Calculated properties

formula & system & theory & remark & stable charge state at the VBM of amorphous In₃GaZn₂O₈ [e] & stable charge state at the CBM of amorphous In₃GaZn₂O₈ [e] \\
\hline
In_Hf point defect close to the interface of amorphous HfO₂ on amorphous In₃GaZn₂O₈ & 1.2 Å into the amorphous HfO2 from interface 1, at a site bonded to 6 O & HISS & one site in one model; shallow levels aren't counted & 0.00 & -1 \\